Simulation summary

When magnesium cadmium zinc selenide (MgCdZnSe₃) (P1) is calculated with PBEsol, the formation enthalpy is -0.81 eV/atom. We ran r2SCAN on intermetallic InZn₂ (C2/m) and found that its formation enthalpy is 0.12 eV/atom. When intermetallic RuPd₅ (P6̄2m) is calculated with PBEsol (remark: doubtful: two programs disagree under PBEsol), the formation enthalpy is 0.14 eV/atom. When scandium aluminum boride (ScAlB₄) (P6/mmm) (2 + 2 superlattice) is calculated with PBEsol, the formation enthalpy is -0.49 eV/atom. We ran PET-OMAD-S (machine-learned potential) on intermetallic MgPtCuSn (F4̄3m) and found that its formation enthalpy is -0.40 eV/atom. When nickel palladium sulfide (Ni₂PdS₄) (Cmmm) is calculated with PBEsol (remark: doubtful: two programs disagree under PBEsol), the formation enthalpy is -0.27 eV/atom. When In₆PAs₃Sb₂ (P4̄m2) is calculated with TM, the formation enthalpy is -0.10 eV/atom. We ran PET-OMat-S (machine-learned potential) on RbGeAs (P3m1) and found that its formation enthalpy is -0.27 eV/atom. When PbSiGe2 (Pmm2) is calculated with PBEsol, the formation enthalpy is 0.24 eV/atom. When ilmenite-type ZnMnO₃ is calculated with HSE06, the formation enthalpy is -1.62 eV/atom. We ran TPSS on intermetallic Ca₂HgPb (Fm3̄m) and found that its formation enthalpy is -0.61 eV/atom. We ran HSE06 on InGa₂BAs₄ (R3m) and found that its formation enthalpy is -0.13 eV/atom. We ran vdW-DF2 on Sr₂Mn₂OSe₂F₂ (I4/mmm) and found that its formation enthalpy is -2.38 eV/atom. When cadmium mercury zinc selenide (CdHg₃Zn₂Se₆) (P1) is calculated with r2SCAN, the formation enthalpy is -0.53 eV/atom. When Ba2Ag (P-3m1) is calculated with PET-OMAD-S (machine-learned potential), the formation enthalpy is -0.04 eV/atom. When Ag4Cl3Br (I-42m) is calculated with r2SCAN+D3(BJ)-ATM, the formation enthalpy is -0.58 eV/atom. We ran SevenNet-0 (machine-learned potential) on intermetallic Sc₄Au₆CuAg (I4mm) and found that its formation enthalpy is -0.71 eV/atom. We ran TM on intermetallic CaZnCu (P4/nmm) (remark: doubtful: it includes the strain energy of another functional's geometry) and found that its formation enthalpy is -0.08 eV/atom. When CaMgZnAl (F-43m) is calculated with PET-MAD-S 1.6 (machine-learned potential), the formation enthalpy is -0.14 eV/atom. When Li₂SnF₆ (lithium hexafluorostannate) (P3̄1m) is calculated with SCAN, the formation enthalpy is -3.01 eV/atom. When intermetallic LaYAg₂ (P4/mmm) is calculated with optPBE-vdW, the formation enthalpy is -0.33 eV/atom. We ran PBEsol on intermetallic Hg₃Cu (I4/mmm) and found that its formation enthalpy is 0.19 eV/atom. When intermetallic BaLaCu₂Sn₂ (P3̄m1) is calculated with HSE06 (remark: doubtful: it includes the strain energy of another functional's geometry), the formation enthalpy is -0.57 eV/atom. We ran PBEsol on AgInGeO₄ (I4̄) and found that its formation enthalpy is -1.22 eV/atom. When potassium sodium calcium hydride (KNa₂CaH₅) (Immm) is calculated with PBEsol, the formation enthalpy is -0.26 eV/atom. When intermetallic LuY₃Ag₂ (P4/mmm) is calculated with rSCAN, the formation enthalpy is -0.20 eV/atom. When SrKTlO2 (C2/m) is calculated with MACE-MPA-0+D3(BJ) (machine-learned potential), the formation enthalpy is -1.88 eV/atom. We ran HSE06 on WHfS₃Se (P3m1) (remark: doubtful: it includes the strain energy of another functional's geometry) and found that its formation enthalpy is -1.00 eV/atom. When ordered Cd₀.₇₅Zn₀.₂₅S (Pmm2) is calculated with MACE-MPA-0 (machine-learned potential), the formation enthalpy is -0.68 eV/atom. When TaSeS (P2/m) is calculated with r2SCAN (remark: doubtful: it includes the strain energy of another functional's geometry), the formation enthalpy is -1.05 eV/atom. When magnesium platinum silicide (MgPt₂Si₂) (C2/m) is calculated with r2SCAN+SOC, the formation enthalpy is -0.71 eV/atom. When Hg₃STe₂ (Imm2) is calculated with PET-OMAD-S (machine-learned potential), the formation enthalpy is -0.14 eV/atom.